Simulation summary

A Si atom (bonded to 3 O at 1.64 to 1.66 Å and 1 Si at 2.32 Å; 1.4 Å from the defect's centre; 4.1 Å into the amorphous SiO2 from the interface) at an O vacancy (charge 0; 5.3 Å into the amorphous SiO2 from the interface) in a stack of SiO2 layer on the (001) surface of silicon was studied in HSE06 (remark: one small model of the interface), where its intrinsic-atomic-orbital (IAO) charge of Si (ground state) equals 1.36 e.
Within HSE06, a Si atom (bonded to 3 O at 1.64 to 1.65 Å and 1 Si at 2.62 Å; 1.3 Å from the defect's centre; 3.1 Å into the amorphous SiO2 from the interface) at an O vacancy (charge 0; 3.0 Å into the amorphous SiO2 from the interface) in a stack of SiO2 on Si0.75Ge0.25(001) strained to Si (remark: one small model of the interface; the alloy is an ordered stand-in) is found to have an intrinsic-atomic-orbital (IAO) charge of Si (ground state) of 1.39 e.
A Si atom (bonded to 3 O at 1.58 to 1.65 Å and 1 Si at 2.30 Å; 1.6 Å from the defect's centre; 2.1 Å into the amorphous SiO2 from the interface) at an O vacancy (charge 0; 3.5 Å into the amorphous SiO2 from the interface) in a stack of monoclinic HfO2(001) slab supported on non-crystalline SiO2 was studied in HSE06 (remark: one small model of the interface), where its intrinsic-atomic-orbital (IAO) charge of Si (ground state) equals 1.42 e.
A Si atom (bonded to 1 O at 1.69 Å and 2 Ge at 2.46 to 2.47 Å; 0.0 Å from the defect's centre; at the Si0.75Ge0.25/SiO2 interface at the channel's lower face) at a Si dangling bond (backed by two Ge and one O) (charge -1; at the Si0.75Ge0.25/SiO2 interface at the channel's lower face) in a stack of HfO2/SiO2 on s-Si0.75Ge0.25(001) (pseudomorphic to Si) was studied in HSE06 (remark: one small model of the interface; the alloy is an ordered stand-in), where its intrinsic-atomic-orbital (IAO) charge of Si (ground state) equals 0.27 e.
A Si atom (bonded to 2 O at 1.58 Å and 1 N at 1.67 Å; 1.8 Å from the defect's centre; 2.4 Å into the amorphous SiO2 from the interface at the Si face (0001) of 4H-SiC) at an O vacancy (charge +2; 3.0 Å into the amorphous SiO2 from the interface at the Si face (0001) of 4H-SiC) in a stack of nitrided SiO2 on the (0001) and (000-1) faces of 4H-SiC was studied in HSE06 (remark: one small model of the interface), where its intrinsic-atomic-orbital (IAO) charge of Si (ground state) equals 1.75 e.
Within HSE06, a Si atom (bonded to 4 Si at 2.35 to 2.36 Å; 7.1 Å into the Si from the Si/SiO2 interface at the channel's lower face) in a stack of film of HfO2 on nitrided-SiO2/Si(001) (remark: one small model of the interface) is found to have an intrinsic-atomic-orbital (IAO) charge of Si (ground state) of 0.00 e.
A Si atom (bonded to 1 H at 1.47 Å and 3 N at 1.76 to 1.79 Å; 2.4 Å into the amorphous Si3N4 from the interface) in a stack of SiO2/Si3N4 stack (structure 2) was studied in HSE06 (remark: one small model of the interface), where its intrinsic-atomic-orbital (IAO) charge of Si (ground state) equals 1.25 e.
A Si atom (bonded to 1 N at 1.77 Å and 3 Si at 2.35 to 2.41 Å; 0.6 Å into the Si from the interface) in a stack of Si3N4 on Si(111) was studied in HSE06 (remark: one small model of the interface), where its intrinsic-atomic-orbital (IAO) charge of Si (ground state) equals 0.44 e.